Crystal  Symmetry  System  Theory  Result  measured
trigonal GeBi₄Te₇  P3̄m1, No. 164  +3% biaxial strain in the (0001) plane  DFT-r2SCAN  electron effective mass m* 0.13 m0  GeBi4Te7 (P-3m1): electron mass = 0.27 m_e (conductivity mass, strongly degenerate n-type, reflectivity)
W5HfCN5  P3m1  -  PET-OMAD-S (machine-learned potential)  single-crystal elastic constant C11 382.0 GPa; single-crystal elastic constant C12 310.1 GPa; single-crystal elastic constant C13 190.3 GPa; single-crystal elastic constant C33 387.2 GPa; single-crystal elastic constant C44 -4.27 GPa  -